When RuAl2 (I4/mmm) is calculated with r²SCAN, the absolute value of eQV_zz/h at the aluminum nucleus is 4.28 MHz and the highest NQR transition frequency for Al is 1.28 MHz. We ran r²SCAN on PdAsO4·H2O (C2/c) and found that its absolute value of eQV_zz/h at the arsenic nucleus is 23.9 MHz and its highest NQR transition frequency for As is 12.1 MHz. We ran r²SCAN on SrPdGeO5 (C2/c) and found that its absolute value of eQV_zz/h at the germanium nucleus is 12.4 MHz and its highest NQR transition frequency for Ge is 2.07 MHz. When K4Na2SbAs (P-6m2) is calculated with r2SCAN+rVV10, the absolute value of eQV_zz/h at the arsenic nucleus is 12.6 MHz and the highest NQR transition frequency for As is 6.32 MHz. We ran r²SCAN on La2Pd4GaSb3 (P-4m2) and found that its absolute value of eQV_zz/h at the gallium nucleus is 26.4 MHz and its highest NQR transition frequency for Ga is 13.2 MHz. We ran r2SCAN+U on Ba2CaCu2ZnO6 (P4/mmm) and found that its absolute value of eQV_zz/h at the calcium nucleus is 1.11 MHz, its highest NQR transition frequency for Ca is 0.238 MHz, its zz component of the Cu electric-field-gradient tensor in its principal axis system is -3.86 ×10²¹ V/m², its Cu quadrupolar asymmetry parameter ηQ is 0.00, its absolute value of eQV_zz/h at the copper nucleus is 20.6 MHz and its highest NQR transition frequency for Cu is 10.3 MHz. We ran r²SCAN on Ru2PdGa3 (P4/mmm) and found that its absolute value of eQV_zz/h at the palladium nucleus is 89.8 MHz and its highest NQR transition frequency for Pd is 26.9 MHz. When Sc3Co2ZnIn3 (P-6) is calculated with r²SCAN, the absolute value of eQV_zz/h at the zinc nucleus is 14.9 MHz, the highest NQR transition frequency for Zn is 4.48 MHz, the zz component of the In electric-field-gradient tensor in its principal axis system is 5.94 ×10²¹ V/m², the In quadrupolar asymmetry parameter ηQ is 0.76, the absolute value of eQV_zz/h at the indium nucleus is 111 MHz and the highest NQR transition frequency for In is 17.6 MHz. We ran r²SCAN on Cu2ZnSiSe4 (I-42m) and found that its absolute value of eQV_zz/h at the zinc nucleus is 7.60 MHz, its highest NQR transition frequency for Zn is 2.28 MHz, its zz component of the Si electric-field-gradient tensor in its principal axis system is 0.171 ×10²¹ V/m², its Si quadrupolar asymmetry parameter ηQ is 0.00, its zz component of the Se electric-field-gradient tensor in its principal axis system is 24.2 ×10²¹ V/m² and its Se quadrupolar asymmetry parameter ηQ is 0.47. When wakefieldite-(Nd) (NdVO4) is calculated with r²SCAN, the absolute value of eQV_zz/h at the oxygen nucleus is 1.22 MHz and the highest NQR transition frequency for O is 0.345 MHz. We ran r2SCAN+U on Ra2YMoO6 (Immm) and found that its absolute value of eQV_zz/h at the molybdenum nucleus is 7.26 MHz and its highest NQR transition frequency for Mo is 2.10 MHz. When CsVSeS2 (P-1) is calculated with r2SCAN+rVV10, the absolute value of eQV_zz/h at the vanadium nucleus is 6.45 MHz, the highest NQR transition frequency for V is 1.37 MHz, the zz component of the Se electric-field-gradient tensor in its principal axis system is 46.5 ×10²¹ V/m² and the Se quadrupolar asymmetry parameter ηQ is 0.23. We ran r²SCAN on La2Ru2Si2B (C2/m) and found that its absolute value of eQV_zz/h at the ruthenium nucleus is 24.7 MHz, its highest NQR transition frequency for Ru is 6.80 MHz, its zz component of the Si electric-field-gradient tensor in its principal axis system is 3.96 ×10²¹ V/m², its Si quadrupolar asymmetry parameter ηQ is 0.96, its zz component of the B electric-field-gradient tensor in its principal axis system is -1.89 ×10²¹ V/m² and its B quadrupolar asymmetry parameter ηQ is 0.18. When LaCu2SnN (Cmcm) is calculated with r²SCAN, the absolute value of eQV_zz/h at the nitrogen nucleus is 2.23 MHz and the highest NQR transition frequency for N is 1.82 MHz. We ran r²SCAN on Ta4NiAl (P4/mcc) and found that its absolute value of eQV_zz/h at the nickel nucleus is 28.8 MHz, its highest NQR transition frequency for Ni is 14.4 MHz, its zz component of the Al electric-field-gradient tensor in its principal axis system is 0.66 ×10²¹ V/m², its Al quadrupolar asymmetry parameter ηQ is 0.00, its absolute value of eQV_zz/h at the aluminum nucleus is 2.32 MHz and its highest NQR transition frequency for Al is 0.697 MHz. We ran r²SCAN on NaInSnF6 (P4_2nm) and found that its absolute value of eQV_zz/h at the indium nucleus is 134 MHz, its highest NQR transition frequency for In is 21.4 MHz, its zz component of the Sn electric-field-gradient tensor in its principal axis system is 5.53 ×10²¹ V/m² and its Sn quadrupolar asymmetry parameter ηQ is 0.89.